First-principles data

r²SCAN+rVV10//rev-vdW-DF2 predicts that the reaction Rh(hfac)(CO)2* → Rh(hfac)(CO)* + CO* on Rh(111) precovered with 5.7 CO per nm² (1.57 nm² cell, hfac: hexafluoroacetylacetonate) (remark: the same calculation in rev-vdW-DF2 missed its lab check on clean surfaces' barriers; the slab's lower magnetic state isn't used) has an activation energy from the adsorbed reactant of 0.38 eV, a transition-state energy relative to the gas-phase reactant of -3.14 eV and an ETS(covered) − ETS(clean), both relative to the gas phase of 0.68 eV.
rev-vdW-DF2 predicts that the reaction Ir(acac)(CO)2* → Ir(CO)2* + acac* on Ir(211) precovered with 7.7 O per nm² (1.82 nm² cell, acac: acetylacetonate) (remark: this method missed its lab check on clean surfaces' barriers; an adsorbed state may be short-lived; it may split as it lands) has an activation energy from the adsorbed reactant of 0.74 eV.
r²SCAN+rVV10//rev-vdW-DF2 predicts that the reaction (CH3)3CNH2* → (CH3)3CNH* + H* on Mo(110) precovered with 2.3 (EtCp) per nm² (1.75 nm² cell) (remark: the same calculation in rev-vdW-DF2 missed its lab check on clean surfaces' barriers) has an activation energy from the adsorbed reactant of 0.77 eV.
r²SCAN+rVV10//rev-vdW-DF2 predicts that Al(N(CH3)2)2(acac)* dissociation into Al(N(CH3)2)2* and acac* on Al/Ru-terminated RuAl(110) (acac: acetylacetonate) (remark: the same calculation in rev-vdW-DF2 missed its lab check; the slab's lower magnetic state isn't used) has an activation energy from the adsorbed reactant of 0.77 eV and a transition-state energy relative to the gas-phase reactant of -2.59 eV.
optB88-vdW//rev-vdW-DF2 gives the elementary step cyclo[C(CH2CH3)(SiCl2)CHCHCHCH]* → cyclo[C(CH2CH3)(SiCl)CHCHCHCH]* + Cl* on the Co/Si-terminated CoSi2(110) surface (remark: the same calculation in rev-vdW-DF2 missed its lab check) an activation energy from the adsorbed reactant of 0.10 eV.
RPBE//rev-vdW-DF2 predicts that HCN(ads) → CH(ads) + N(ads) on Al-terminated Ni2Al3(10-11) has an activation energy from the adsorbed reactant of 1.37 eV and a transition-state energy relative to the gas-phase reactant of -0.36 eV.
optB88-vdW//rev-vdW-DF2 predicts that the reaction Mo(C6H6)2* → Mo(cyclo[CCHCHCHCHCH])(C6H6)* + H* on Mo/Si-terminated tetragonal MoSi2(110) (remark: the same calculation in rev-vdW-DF2 missed its lab check) has an activation energy from the adsorbed reactant of 0.45 eV and a transition-state energy relative to the gas-phase reactant of -0.55 eV.
r²SCAN+rVV10//rev-vdW-DF2 gives the reaction Ru(CH2CHCHCH2)(PhEt)* → Ru(cyclo[C(CHCH3)CHCHCHCHCH])(CH2CHCHCH2)* + H* on Ru(0001) precovered with 7.5 CO per nm² (1.59 nm² cell, PhEt: ethylbenzene) (remark: the same calculation in rev-vdW-DF2 missed its lab check on clean surfaces' barriers; an adsorbate's ring lies on the surface, and has nearly left its metal; an adsorbed state may be short-lived) an activation energy from the adsorbed reactant of 0.70 eV.
RPBE//rev-vdW-DF2 predicts that CF3CHCHC(CF3)O* dissociating to CF3CCHC(CF3)O* + H* on Al/Cu-terminated θ-CuAl2(101) (remark: the surface itself rearranges) has an activation energy from the adsorbed reactant of 1.53 eV.
rev-vdW-DF2 predicts that CH3CO* → CH3C* + O* on Al/Cu-terminated η2-CuAl(001) (axes b < c < a) (remark: this method missed its lab check) has an activation energy from the adsorbed reactant of 0.78 eV.
rev-vdW-DF2 gives the reaction Ni(dmap)2* → Ni(dmap)* + dmap* on Ni/Si-terminated NiSi(111) precovered with 3.9 CH3 per nm² (1.54 nm² cell, dmap: 1-dimethylamino-2-propoxide) (remark: this method missed its lab check on clean surfaces' barriers; a bond is so stretched that an adsorbate may be little more than its pieces; the barrier may be far too high, as the path may not begin at the reactant's lowest pose; the saddle has no imaginary mode on a rigid slab; the layer rearranges into a higher form than its reference, and a lower one may exist; DFT didn't follow the whole path) an activation energy from the adsorbed reactant of 2.15 eV.
RPBE//rev-vdW-DF2 gives the reaction IrCl* → Ir* + Cl* on Al/Ir-terminated IrAl(110) precovered with 6.8 Al(CH3) per nm² (1.02 nm² of surface per periodic cell) (remark: only an estimate, as no saddle converged; the top lies below the separated reactants or products) an activation energy from the adsorbed reactant of 1.72 eV and an ETS(covered) − ETS(clean), both relative to the gas phase of -0.41 eV.
RPBE//rev-vdW-DF2 predicts that the dissociation step *CH3OH → *CH3 + *OH on the (100) facet of HfN terminated by both Hf and N has an activation energy from the adsorbed reactant of 0.82 eV and a transition-state energy relative to the gas-phase reactant of 0.52 eV.
rev-vdW-DF2 predicts that the reaction Al(N(CH3)2)(Me-amd)* → Al(N(CH3)2)* + Me-amd* on Al-terminated NiAl(100) (Me-amd: N,N'-dimethylacetamidinate) (remark: this method missed its lab check) has an activation energy from the adsorbed reactant of 0.67 eV.
r²SCAN+rVV10//rev-vdW-DF2 gives bond scission in Ni(CH2CHCH2)2* yielding Ni(CH2CHCH2)(CH2CCH2)* + H* on Si-terminated NiSi2(111) after adsorption of an additional 15.6 Si atoms nm⁻² (1.15 nm² of surface per periodic cell) (remark: the same calculation in rev-vdW-DF2 missed its lab check on clean surfaces' barriers; the barrier may be too low, as DFT didn't follow the whole path) an activation energy from the adsorbed reactant of 1.96 eV, a transition-state energy relative to the gas-phase reactant of -0.09 eV and an ETS(covered) − ETS(clean), both relative to the gas phase of 1.59 eV.
RPBE//rev-vdW-DF2 predicts that the surface reaction NH(ads) → H(ads) + N(ads) on Pt(111) has an activation energy from the adsorbed reactant of 1.31 eV.